Calculated properties

trigonal CsLi2AcSb2 in P-3m1, trigonal by r2SCAN+rVV10 → energy separation ΔE to the next valence band 0.00 eV
monoclinic Cs3(HPO4)(H2PO4) in Cm, monoclinic by r2SCAN → energy separation ΔE to the next valence band 0.29 eV
AgHgSBr in Pmma by r2SCAN+rVV10 → energy separation ΔE to the next valence band 0.00 eV
triclinic HfSe4Br2Cl4 in P-1, triclinic by r2SCAN+rVV10 → energy separation ΔE to the next valence band 0.03 eV
monoclinic Cs2Ga2O(BO3)2 in P2_1/c, monoclinic by r2SCAN → energy separation ΔE to the next valence band 0.00 eV
monoclinic Mg3Se2S in Cc, monoclinic by r2SCAN+rVV10 → energy separation ΔE to the next valence band 0.00 eV
orthorhombic C5H9DyN2O8 in C222_1, orthorhombic by r2SCAN+rVV10 → energy separation ΔE to the next valence band 0.01 eV
monoclinic C9H13NO3 in P2_1, monoclinic by r2SCAN+rVV10 → energy separation ΔE to the next valence band 0.00 eV
rhombohedral Ga7S10 in R32, rhombohedral by r2SCAN → energy separation ΔE to the next valence band 0.00 eV
triclinic C8H18BBr2NO2 in P-1, triclinic by r2SCAN+rVV10 → energy separation ΔE to the next valence band 0.05 eV
monoclinic Rb2AgHCl6 in P2_1/c, monoclinic by r2SCAN+rVV10 → energy separation ΔE to the next valence band 0.00 eV
Sr2YGaTe5 in Cmc21 by r2SCAN+rVV10 → energy separation ΔE to the next valence band 0.00 eV
C9H17NO4 in P21 by r2SCAN+rVV10 → energy separation ΔE to the next valence band 0.01 eV
KBiCu2S3 in P-1 by r2SCAN → energy separation ΔE to the next valence band 0.11 eV
tetragonal NaZnP in P4/nmm, tetragonal by r2SCAN → energy separation ΔE to the next valence band 0.00 eV
tetragonal La2MoO6 in I4_1/acd, tetragonal by r2SCAN → energy separation ΔE to the next valence band 0.00 eV
Ba5Zr2N6 in C2/c by r2SCAN → energy separation ΔE to the next valence band 0.00 eV
tetragonal LiBaZr2F11 in I4/m, tetragonal by r2SCAN → energy separation ΔE to the next valence band 0.00 eV
monoclinic LiAlAs2O7 in C2, monoclinic by r2SCAN → energy separation ΔE to the next valence band 0.19 eV
monoclinic In2S3 in C2/m, monoclinic by r2SCAN → energy separation ΔE to the next valence band 0.00 eV
tetragonal AgBiOTe in P4/nmm, tetragonal by r2SCAN → energy separation ΔE to the next valence band 0.06 eV
monoclinic Cd(NH3)2Cl2 in C2/m, monoclinic by r2SCAN+rVV10 → energy separation ΔE to the next valence band 0.36 eV
monoclinic NH4SbO2 in P2_1/c, monoclinic by r2SCAN+rVV10 → energy separation ΔE to the next valence band 0.01 eV
monoclinic CsRbZnBr4 in P2_1/m, monoclinic by r2SCAN+rVV10 → energy separation ΔE to the next valence band 0.00 eV